With MACE-MPA-0 (machine-learned potential), we obtain for SrPt4Sb6 (space group C2/c) a K0 of 84 GPa.
With DFT (LDA), we obtain for HfRhP (space group Pnma) (remark: doubtful: it includes the strain energy of another functional's geometry) a formation energy per atom of -1.3 eV per atom.
With DFT-PBEsol, we obtain for BaSn (space group P6_3/mmc) (on the lattice of BaBi) a mean carrier speed at the Fermi energy of 2.635 10⁵ m/s.
Calculations on Ga5ScN6 (space group Pmm2) with PET-OMat-S (machine-learned potential) (remark: without LO-TO splitting) yield a highest optical phonon frequency at Γ of 671 cm-1.
With rigid-ion Morse (force field), we obtain for MgTiGe2O7 (space group C2) (remark: without LO-TO splitting) a highest optical phonon frequency at Γ of 964 cm-1.
Calculations on quartz-type GeO2 (+1.5% uniaxial strain along [1-100], other dimensions held) with GLLB-SC yield an electron effective mass of 0.47 mₑ.
Calculations on SnTe2 (space group P63mc) with r²SCAN+rVV10 yield a formation energy per atom of -0.1 eV per atom.
With DFT-PBEsol, we obtain for Gd2C (space group R-3m) (-2% uniaxial strain along [0001]) an a-axis lattice constant of 3.598 Å, a c-axis lattice parameter of 17.92 Å, a crystal density of 8.097 g/cm3, a mean nearest-neighbour distance of 2.467 Å, a minimum first-shell distance around C of 2.467 Å and a maximum distance from C to its first-shell neighbors of 2.467 Å.
Calculations on FePd2Ni5 (space group I4/mmm) (at 3 GPa) with DFT-PBEsol yield a computed E_gap of 0.0 eV.
With r²SCAN+D3(BJ)-ATM, we obtain for Y2Ag2MgGa2 (space group P1) (P1 order) (remark: doubtful: it includes the strain energy of another functional's geometry) an energy relative to the C2/m ordering of 39.79 meV atom⁻¹.
Calculations on TlYbSe2 (space group P6_3/mmc) (on the lattice of CsYbSe2) with DFT-PBEsol (remark: 4f levels left out) yield a hole eff. mass (directional harmonic avg.) of 0.298 mₑ.
Calculations on PuCl3 (space group P6_3/m) with DFT-PBEsol yield a maximum local spin moment of 5.002 μ_B.
Calculations on Sn3Te (space group P4/mmm) with WC (remark: doubtful) yield a density of states within about 0.2 eV of the Fermi energy of 0.504 states/eV per atom and a mean carrier speed at the Fermi energy of 7.711 10⁵ m/s.
Calculations on TaTi5C4 (space group P3m1) with DFT-PBEsol yield a density of states within about 0.2 eV of the Fermi energy of 0.544 states/eV per atom, an electron spin polarization in an energy window around EF of 9.47 % and a maximum local spin moment of 0.086 μ_B.
With HSEsol, we obtain for Li2CaGe (space group Fm-3m) a K0 of 42 GPa.
With PET-MAD-S 1.6 (machine-learned potential), we obtain for RbGaP (space group C2/m) a K0 of 32 GPa.
With DFT (r2SCAN), we obtain for HgZn3Se4 (space group I-42m) a wavenumber of the lowest-lying optical phonon at the Brillouin zone centre (negative if imaginary) of 44.84 cm-1.
With DFT (r2SCAN), we obtain for PtAu5 (space group P-62m) (-3% uniaxial strain along [1-100]) a computed E_gap of 0.0 eV.
Calculations on BaTiSe3 (space group P3m1) with DFT-PBEsol (remark: doubtful) yield a static dielectric constant of 25.
With HISS, we obtain for C8H9NSe (space group P-1) a computed E_gap of 3.4 eV.
With GAM, we obtain for HfTa3Nb4 (space group I4/mmm) a computed E_gap of 0.0 eV.
Calculations on RhCo3P (space group Pm-3m) with DFT-PBEsol yield a formation energy per atom of 0.5 eV per atom.
With HISS, we obtain for Au9CuAg2 (space group Cmmm) (at 4 GPa) a computed E_gap of 0.0 eV.
With HSEsol, we obtain for TiHf2NbO8 (space group C222) a net spin moment of 0.1 μB/atom.